DD-PBE0 on HSE06 geometries gives Sn on Si's site next to a vacancy of Si in diamond cubic Si (space group Fd-3m) (charge -1, spin 1/2, about C2h symmetry, nucleus: Si with 3 Si at 2.34 to 2.40 Å and 1 Sn at 2.84 Å, with the most spin, mean of 4 alike) (remark: sensitive to the k-mesh) a net spin on the atom (in its Voronoi cell) of 0.146 electrons.

HSE gives the fluorine–vacancy complex (FO–VSi) in α-quartz SiO2 (space group P3_221, no. 154) (charge 0, spin 1/2, about C1 symmetry, nucleus: F with 1 Si at 1.58 Å, part of the defect, 3.15 Å from the atom with the most spin) a net spin on the atom (in its Voronoi cell) of -0.001 electrons.

DD-PBE0 on HSE06 geometries predicts that a missing silicon atom (VSi) in hafnon (HfSiO4) (charge -2, spin 1, about C2 symmetry, nucleus: Hf with 8 O at 1.93 to 2.37 Å, 4.42 Å from the atom with the most spin, mean of 2 alike) (remark: this charge is never the stable one) has a net spin on the atom (in its Voronoi cell) of 0.002 electrons.

HSE gives Ti on Si's site next to interstitial H in β-Si3N4 (space group P63/m) (charge 0, spin 1/2, about Cs symmetry, nucleus: Si with 4 N at 1.67 to 1.78 Å, 2.81 Å from the atom with the most spin) a net spin on the atom (in its Voronoi cell) of 0.009 electrons, a net s spin on the atom (in its PAW sphere) of 0.004 electrons, a net p spin on the atom (in its PAW sphere) of 0.002 electrons and a net d spin on the atom (in its PAW sphere) of 0.003 electrons.

r2SCAN on HSE06 geometries gives the titanium–vacancy complex (TiSi–VSi) in 4H-SiC (4H polytype, charge -3, spin 1/2, on the hexagonal site of Si and the quasi-cubic site of Si, about C1 symmetry, nucleus: C with 4 Si at 1.88 to 1.91 Å, 2.92 Å from the atom with the most spin) a net spin on the atom (in its Voronoi cell) of 0.034 electrons.

PBEsol on HSE06 geometries gives a vacancy of O in monoclinic HfO2 (space group P21/c) (charge -2, spin 1, on the O site with 4 Hf at a mean 2.20 Å, about C1 symmetry, nucleus: Hf with 6 O at 2.09 to 2.25 Å, 3.25 Å from the atom with the most spin) (remark: the ground state is unsure) a net spin on the atom (in its Voronoi cell) of 0.255 electrons.

DD-PBE0 on HSE06 geometries gives titanium incorporated on the gallium sublattice (TiGa) in GaN (charge 0, spin 1/2, about Cs symmetry, nucleus: Ti with 4 N at 1.99 to 2.04 Å, part of the defect and with the most spin) a net spin on the atom (in its Voronoi cell) of 0.872 electrons.

HSE predicts that Au on Ga's site in InGaZnO4 (space group P2/m) (Ga and Zn ordered in rows, charge +1, spin 1/2, about Cs symmetry, nucleus: Zn with 4 O at 1.95 to 2.00 Å, 2.0 Å from the atom with the most spin, mean of 2 alike) has a net spin on the atom (in its Voronoi cell) of 0.010 electrons, a net s spin on the atom (in its PAW sphere) of -0.003 electrons, a net p spin on the atom (in its PAW sphere) of -0.001 electrons and a net d spin on the atom (in its PAW sphere) of 0.013 electrons.

PBEsol on HSE06 geometries gives Ni on In's site in bixbyite In2O3 (space group Ia-3) (charge 0, spin 1/2, on the In site with 6 O at a mean 2.18 Å, about Ci symmetry, nucleus: Ni with 6 O at 1.96 to 2.18 Å, part of the defect and with the most spin) a net spin on the atom (in its Voronoi cell) of 0.734 electrons.

HSE predicts that the boron–vacancy complex (BGe–VSi) in zinc blende SiGe (an ordered alloy, charge 0, spin 1/2, about Cs symmetry, nucleus: Ge with 4 Si at 2.40 to 2.41 Å, 3.95 Å from the atom with the most spin, mean of 2 alike) has a net spin on the atom (in its Voronoi cell) of 0.035 electrons, a net s spin on the atom (in its PAW sphere) of 0.004 electrons, a net p spin on the atom (in its PAW sphere) of 0.018 electrons and a net d spin on the atom (in its PAW sphere) of 0.001 electrons.

DD-PBE0 on HSE06 geometries predicts that nitrogen at an interstitial site (N_{i}) in GaAs (charge 0, spin 1/2, about C2v symmetry, nucleus: Ga with 4 As at 2.43 to 2.45 Å, 5.8 Å from the atom with the most spin, mean of 4 alike) has a net spin on the atom (in its Voronoi cell) of 0.009 electrons.